Crystal; Symmetry; System; Theory; Remark; Result
vacancy on the Ga site near the interface of SiO2 on both polar surfaces of Al0.25Ga0.75N; -; d = 5.8 Å from interface 1 on the Al0.25Ga0.75N side, metal-polar Al0.25Ga0.75N (0001) contacting SiO2, 4×N coordination; HSE06; "one site in one model; the defect moves or rebonds away from this site"; "integrated spin density in charge state +3 0.00 Bohr magnetons; smallest N-N interatomic distance across the vacant site (charge state +3) 1.25 angstrom"
gas-phase reaction Ga(CH3)F2 + HF → GaF3 + CH4; -; -; ωB97X-D3(BJ); -; "reaction entropy change ΔS at 298 K and a pressure of 1 bar -20.0 J/(mol K); zero-point energy correction to the reaction enthalpy 4.1 kJ mol⁻¹"
hexagonal lanthanum(III) oxide; P-3m1, trigonal; substitutional Co on the La site (Co_La), charge +2, spin 3, about Cs symmetry, nucleus: O with 1 Co at 1.84 Å and 3 La at 2.40 Å, 1.84 Å from the atom with the most spin; DD-PBE0 on HSE06 geometries; a lower, rearranged state exists; "Fermi contact hyperfine coupling a_iso of ¹⁷O -11.0 MHz; axial component of the ¹⁷O hyperfine tensor, (A∥ − A_iso)/2 -4.37 MHz; ¹⁷O quadrupole coupling constant -3.65 MHz; spin density integrated over the atom's Voronoi cell 0.335 electrons"
unmodified RuO2 (110) surface; -; ordered monolayer of the carboxylic acid C5H10O2 (R-COOH → RCOO* + H*, R = butyl, H* on a surface anion), packing density 3.4 molecules/nm², 2 per supercell; rev-vdW-DF2; "not checked against measurements; r2SCAN+rVV10's magnetism here may be an artefact; without spin, though the layer may be magnetic"; "reaction energy per molecule relative to the uncoated surface and gas-phase molecules (negative = favorable) -2.63 eV; energy change per unit area on reaction of the gas with the uncoated surface (negative if energy is released) -8.9 eV/nm²"
unmodified AlN (10-10) surface; -; ordered monolayer of the sulfonic acid C12H26O3S (R-SO3H → RSO3* + H*, R = dodecyl, H* on a surface anion), packing density 4.32 molecules/nm², 2 per supercell; optB88-vdW on rev-vdW-DF2 geometries; "this kind of calculation missed its lab check; such changes were mostly too negative"; WF shift vs. uncoated substrate (flat-band vacuum-level step) -0.61 eV
In-Zn-O in the amorphous phase (In:Zn at. ratio 1:5); -; "Zn atom (bonded to 4 O; 3.99 Å from the defect) at interstitial H (charge -1; as a hydroxyl; nearest metals Zn at 2.4 Å, Zn at 2.5 Å, Zn at 2.7 Å, Zn at 2.8 Å and In at 2.8 Å)"; r2SCAN; "not checked against measurements; a learned potential made the glass; it may ionize in a larger cell; metals trap two of the electrons, and in HSE06 such forms are almost never as stable as charge +1; includes a lasting rearrangement of the glass; without the cell's charged background, about 0.2 eV higher per unit of positive charge; with the core hole its sign may differ"; "ΔE_B(Zn 1s, initial state) with respect to the pristine-film Zn average 0.38 eV; initial-state Zn 1s core-level binding energy shift relative to the same atom in the defect-free structure 0.29 eV"
AlF2(a) → AlF(a) + F(a) on the Pt(111) facet; -; -; harmonic transition-state theory on optB88-vdW//rev-vdW-DF2; the same calculation in rev-vdW-DF2 missed its lab check on barriers; "200 °C forward rate constant, log10(k/s⁻¹) -5.7; 300 °C forward rate constant, log10(k/s⁻¹) -2.6; 400 °C forward rate constant, log10(k/s⁻¹) -0.4; log10 k_b (s⁻¹ per site, unit coverages) at 300 °C 10.9"
bilayer of PtSSe (Se-Pt-S from the bottom) on ZrS2 in AbC CaB stacking; -; sites labeled bottom to top, uppercase for anions and lowercase for cations, strained to the same lattice parameter; HSE06-D3(BJ) on r²SCAN+rVV10 geometries; "not checked against measurements; sensitive to the layer spacing, which this method didn't relax"; stacking energy relative to AbC AbC 144.65 meV per unit cell